First-principles data

With r2SCAN, we obtain for interstitial H near the interface of HfO2/SiO2 on Si0.75Ge0.25(001) strained to Si (0.6 Å into the Si0.75Ge0.25 from interface 1, the upper (001) face of Si0.75Ge0.25 against SiO2, bonded to 2 Si at charge +1, bonded to 1 Si at charge -1) (remark: one site in one model; a metastable level in HSE06; the same calculation in HSE06 missed its lab check) a transition level above valence band of Si0.75Ge0.25 (+1/0) of 0.45 eV.